Simulation summary

We ran r²SCAN+rVV10 on intermetallic TaNbW (space group Fmm2) and found that its density is 14.85 g/cm^3, its formation energy with respect to competing phases is 45 meV per atom, its cohesion energy is 7.86 eV atom⁻¹ and its DOS at E_F is 0.93 per eV per atom. When T2-phase Ta₅GeB₂ is calculated with r2SCAN, the density is 14.64 g/cm^3, the formation energy with respect to competing phases is -45 meV per atom, the cohesion energy is 7.66 eV atom⁻¹ and the DOS at E_F is 0.30 per eV per atom. Measurements on Li2ZnSnS4 (phase not stated) find a density of 3.173 g/cm³ (calculated from X-ray cell). We ran r2SCAN on lithium zinc tin sulfide (Li₂ZnSnS₄) (space group Pc) and found that its density is 3.16 g/cm^3, its formation energy with respect to competing phases is -18 meV per atom and its cohesion energy is 3.52 eV atom⁻¹. When LaMg6In6 (space group Immm) is calculated with r2SCAN, the density is 5.17 g/cm^3, the formation energy with respect to competing phases is 11 meV per atom, the cohesion energy is 2.46 eV atom⁻¹ and the DOS at E_F is 0.32 per eV per atom. When bismuth magnesium titanium oxide (Bi₂MgTiO₆) (space group P2₁/c) is calculated with r2SCAN, the density is 8.08 g/cm^3, the formation energy with respect to competing phases is 33 meV per atom and the cohesion energy is 5.03 eV atom⁻¹. When Y3ZrO (space group Pm-3m) is calculated with r2SCAN, the density is 5.32 g/cm^3, the formation energy with respect to competing phases is 127 meV per atom, the cohesion energy is 5.34 eV atom⁻¹ and the DOS at E_F is 0.73 per eV per atom. When praseodymium zirconium antimonide (Pr₃ZrSb₅) (space group P6₃/mcm) is calculated with r2SCAN, the density is 7.34 g/cm^3, the formation energy with respect to competing phases is 45 meV per atom and the DOS at E_F is 0.39 per eV per atom. We ran r2SCAN on nickel boride (Ni₇B₃) (space group P6₃mc) and found that its density is 8.23 g/cm^3, its formation energy with respect to competing phases is 15 meV per atom, its cohesion energy is 5.37 eV atom⁻¹ and its DOS at E_F is 0.48 per eV per atom. When titanium bismuth telluride (Ti₃BiTe) (space group P4/nmm) is calculated with r2SCAN, the density is 6.80 g/cm^3, the formation energy with respect to competing phases is 113 meV per atom, the cohesion energy is 4.10 eV atom⁻¹ and the DOS at E_F is 0.63 per eV per atom. We ran r²SCAN+rVV10 on sodium zinc tin oxide (Na₂ZnSnO₄) (space group P2/m) and found that its density is 5.41 g/cm^3, its formation energy with respect to competing phases is 27 meV per atom and its cohesion energy is 4.23 eV atom⁻¹. When intermetallic HfPdCu (space group I4mm) is calculated with r2SCAN, the density is 12.13 g/cm^3, the formation energy with respect to competing phases is -14 meV per atom, the cohesion energy is 5.33 eV atom⁻¹ and the DOS at E_F is 0.36 per eV per atom. When silver cadmium indium sulfide (AgCd₂InS₄) (space group Cm) is calculated with r²SCAN+rVV10, the density is 4.85 g/cm^3, the formation energy with respect to competing phases is 27 meV per atom and the cohesion energy is 3.24 eV atom⁻¹.